## Zr2TiSi2(100) (space group #127), t_film = 10.2 Å
GGA-PBEsol results
surface energy γ: 2.55 J/m²

## MnFe2Ge (space group I4/mmm)
GGA-PBEsol results
volume: 11.1 Å^3/atom

## MgNiSi (space group #129), Al-on-Ni substitution (AlNi), sublattice concentration 1/8
HSE06 hybrid DFT results
remark: doubtful
energy of substitution: 0.73 eV

## WFe2Ni(100) (space group #119), t_film = 5.4 Å
PBEsol+DMFT results
largest long-lived d-shell local moment in the paramagnetic state: 2.373 μ_B
max. d-shell μ_inst: 2.658 μ_B